Computed values

Crystal	Case	Theory	Remark	Reactive adsorption energy E_ads vs. gas-phase adsorbate (more negative = stronger binding) [eV]
V(NMe2)4 adsorbed on α-cristobalite SiO2(101) with 4.9 single silanols per nm²	coverage 0.61 per nm², reacted: VC8H26N4 (with H2 from the surface, on O)	r2SCAN+rVV10	this method missed its lab check; other products may be lower	-2.08
SiH3(NiPr2) on the 2×1 reconstructed Si(100) surface terminated by one F per dimer atom	coverage 0.85 per nm², reacted: split into SiC6H16NF (with F from the surface, unbound) and H (on Si), 1 Si-H bond opened	r2SCAN+rVV10	not checked against measurements; other products may be lower	-1.26